Crystal & Space group & System & Functional & Remark & log10 of the vacancy-to-host-atom ratio at which half of the oxygen is trapped at 100 °C & log10 of the vacancy-to-host-atom ratio at which half of the oxygen is trapped at 400 °C & log10 of the vacancy-to-host-atom ratio at which half of the oxygen is trapped at 800 °C \\
\hline
tantalum disilicide (TaSi2) & P6222 & O bound to the Si vacancy & RPBE on rescaled r2SCAN geometries & not checked against measurements & -22.8 & -12.8 & -8.1 \\
Ta5N6 & P63/mcm & O bound to the N vacancy & r2SCAN+rVV10 on rescaled r2SCAN geometries & not checked against measurements; the real crystal is probably full of vacancies, unlike this ideal one & -61.9 & -34.6 & -21.9 \\